crystal & symmetry & system & functional & remark & result \\
\hline
trigonal Pb$_2$SnSSe$_2$ & No. 164 & (10$\bar{1}$0) biaxial strain, ε = +1% & DFT (r2SCAN) & - & calculated lowest direct bandgap 0.315 eV \\
Ta3WSi2 & Fmm2 & - & TM & - & formation enthalpy -0.6 eV/atom \\
tetragonal Hf$_4$W & No. 87 & - & rev-vdW-DF2 & - & calculated band gap 0.0 eV \\
Si2Ge3C & Imm2 & +0.5% biaxial strain in the (001) plane & hybrid DFT (HSE06) & - & mean atomic volume 18 Å^3/atom \\
Zr2Se & P-3m1 & - & HSE12s & - & density of electronic states g(E) within roughly 0.2 eV on either side of the Fermi level 0.276 states/eV per atom; avg. Fermi velocity v$_F$ 3.980 10⁵ m/s \\
orthorhombic VTa$_2$NbC$_4$ & No. 65 & - & PET-MAD-S 1.6 (machine-learned potential) & - & Hill shear modulus 154.1 GPa; VRH Young's modulus 382.5 GPa; Poisson's ratio (Hill) 0.241; longitudinal wave velocity of the polycrystalline aggregate 6.467 km s⁻¹; v$_t$ (polycrystal) 3.778 km s⁻¹; Debye temperature from elastic constants 567.0 K \\
hexagonal Y$_3$AgAl$_3$Si$_2$ & No. 189 & - & HSEsol & doubtful & density of electronic states g(E) within roughly 0.2 eV on either side of the Fermi level 0.406 states/eV per atom \\
tetragonal Sr$_2$ZrO$_3$F$_2$ & No. 129 & lattice fixed to that of Sr$_2$TiO$_3$F$_2$ & HISS & - & calculated lowest direct bandgap 6.708 eV \\